PBEsol gives the (001) surface of Ru2CuAl3 [Pmma] (12.6 Å film) a work function φ of 4.80 eV.

PBEsol predicts that a neutral Pt antisite on the Y site (Pt(Y)) in tetragonal Y2PtN2 [I4/mmm, No. 139] (25-atom cell) has an electronic DOS in a window of about ±0.4 eV centered on the Fermi energy of 0.336 states/eV per atom.